Simulation summary

We ran r²SCAN on ZrO₂ in the tetragonal P42/nmc phase with 6.25% calcium and 12.5% tantalum substitution on the cation sublattice (zero external stress, random alloy modelled by one Zr₂₆Ta₄Ca₂O₆₄ SQS) (remark: not checked against measurements; the tetragonal cell has distorted in this method) and found that its pseudocubic lattice parameter, shortest axis is 5.095 Å, its intermediate edge length of the pseudocubic cell is 5.115 Å and its longest pseudocubic axis is 5.313 Å. We ran r²SCAN on r²SCAN+rVV10 geometries on a C atom (in CH3; bonded to 3 H, and to Ge of the surface) of the adsorbed product of the step InMe3 → InMe2* + Me* on clean Ge(100)-p(2×2) with buckled dimers (coverage = 0.78/nm2) (remark: the product may have lower forms) and found that its Bader charge on C in the ground state is -0.30 e, its final-state partial charge on C from Bader analysis, including the charge of the core hole is -1.20 e and its number of electrons gained by the adsorbate on core-hole formation from Bader analysis, which overestimates the charge transfer is 0.42. We ran RPBE//r²SCAN+rVV10 on the etch step (*N)2(*NH)SiCl + HCl(g) + H2O(g) → (*N)(*NH)SiCl2 + *NH + H2O(g) (HCl breaking the Si-N back bond (to *N), with H2O as the proton's relay) on β-Si₃N₄(0001) with a mixed termination of 6.0 NH₂ nm⁻² and 6.0 NH nm⁻² (cell area 1.50 nm²) (remark: r2SCAN+rVV10 missed its lab check on barriers; a higher saddle may lie on the way) and found that its transition-state energy relative to the separated reactants is 2.34 eV and its reverse activation energy from an intermediate is 0.29 eV. When diffusion of the interstitial O along the Σ5 (210)[001] symmetric tilt grain boundary in fluorite NiSi2 is calculated with r²SCAN (remark: not checked against measurements; some host atoms leave their sites in the lowest form), the segregation energy relative to the same defect in bulk NiSi₂ (negative = favourable) is -2.06 eV.